| Compound | Symmetry | Case | Theory | Remark | Result |
|---|---|---|---|---|---|
| Sc3GaN4 | C2/m, #12 | - | r²SCAN | - | mass per unit volume 4.952 g/cm3; mean nearest-neighbor separation 2.193 angstrom; cell parameter a 10.35 angstrom; unit-cell edge length b 3.135 angstrom; unit cell dimension c 5.457 angstrom; cell angle beta (conventional cell) 99.10 ° |
| Cu2AlGaO4 | P-6m2, #187 | 2/2 superlattice | r²SCAN | - | mass per unit volume 5.723 g/cm3; mean nearest-neighbor separation 1.883 angstrom; cell parameter a 2.908 angstrom; unit cell dimension c 22.81 angstrom; mean nearest-neighbour (NN) distance of aluminum for a coordination number of 6 1.927 angstrom; mean nearest-neighbour (NN) distance of gallium for a coordination number of 6 1.971 angstrom |
| Sn4STe3 | C2/m, #12 | - | r²SCAN | - | mass per unit volume 6.118 g/cm3; mean nearest-neighbor separation 3.044 angstrom; cell parameter a 14.62 angstrom; unit-cell edge length b 4.414 angstrom; unit cell dimension c 7.590 angstrom; cell angle beta (conventional cell) 99.65 ° |
| HfMoCu | P4/nmm, #129 | - | r²SCAN | - | mass per unit volume 11.61 g/cm3; mean nearest-neighbor separation 2.692 angstrom; cell parameter a 3.237 angstrom; unit cell dimension c 9.229 angstrom; mean Hf-site bond distance (CN = 9) 2.806 angstrom |
| EuB2 | I4/mmm, #139 | - | GGA-PBEsol | not the ground state | mass per unit volume 6.199 g/cm3; mean nearest-neighbor separation 1.886 angstrom; cell parameter a 3.747 angstrom; unit cell dimension c 6.622 angstrom; mean first-shell distance ⟨R⟩ for the B site 1.564 angstrom |
| BaAgO2 | P4/mmm, #123 | - | GGA-PBEsol | - | mass per unit volume 7.072 g/cm3; mean nearest-neighbor separation 2.285 angstrom; cell parameter a 4.233 angstrom; unit cell dimension c 3.632 angstrom; mean Ba-site bond distance (CN = 8) 2.789 angstrom |
| Zn2Sn3O8 | C2/m, #12 | - | r²SCAN | - | mass per unit volume 6.355 g/cm3; mean nearest-neighbor separation 2.026 angstrom; cell parameter a 9.861 angstrom; unit-cell edge length b 6.132 angstrom; unit cell dimension c 5.394 angstrom; cell angle beta (conventional cell) 99.88 ° |
| MgHf3N | Pm-3m, #221 | - | r²SCAN | - | mass per unit volume 10.80 g/cm3; mean nearest-neighbor separation 2.410 angstrom; cell parameter a 4.452 angstrom; mean Hf-site bond distance (CN = 2) 2.226 angstrom |